Calculated properties

low-cristobalite SiO2 (101) facet terminated by single silanols at 4.9/nm², C atom (in C4H10AlO4; bonded to H, O and 2 C) of the adsorbed product of the step O-AlMe(OiPr)* + O3 → O-Al(OiPr)(CH2-OOOH)* (earlier: AlMe2(OiPr) monomer binds at O-H and loses Me as CH4), coverage 0.61 per nm² / r2SCAN+rVV10 (remark: the product may have lower forms) / bond length C-H: 1.10 Å / bond length C-O: 1.43 Å / bond length C-C: 1.52 Å / height above the adsorbate-free surface's top heavy atom: 2.2 Å